| Compound | Symmetry | System | Functional | Volume [Å³ per atom] |
|---|---|---|---|---|
| GaAlS2Se | Cm | +0.5% biaxial strain in the (100) plane | SG4 | 22.5 |